{"compound": "wurtzite AlN with Ca on 6.25% of the cation sites and compensating vacancies on 2.08% of the N sites", "system": "stress-free, one quasi-random Al45Ca3N47 cell", "method": "DFT-PBEsol", "remark": "the same calculation in r2SCAN+rVV10 missed its lab check", "squared thickness-mode coupling factor k_t² [%]": 17.2}
{"compound": "wurtzite Ga0.75Sc0.25N with Gd on 12.5% of the cation sites", "system": "stress-free, one quasi-random Ga30Sc12Gd6N48 cell", "method": "DFT (LDA)", "remark": "not checked against measurements", "squared thickness-mode coupling factor k_t² [%]": 15.7}
{"compound": "wurtzite GaN with B on 4.17% of the cation sites", "system": "(0001) film at +1% biaxial strain, one quasi-random Ga46B2N48 cell", "method": "r2SCAN+rVV10", "remark": "not checked against measurements", "squared thickness-mode coupling factor k_t² [%]": 1.9}
{"compound": "wurtzite Al0.75Sc0.25N with Ca on 4.17% of the cation sites and O on 4.17% of the anion sites", "system": "stress-free, one quasi-random Al34Sc12Ca2N46O2 cell", "method": "DFT-HSE06", "remark": "the same calculation in r2SCAN+rVV10 missed its lab check", "squared thickness-mode coupling factor k_t² [%]": 16.5}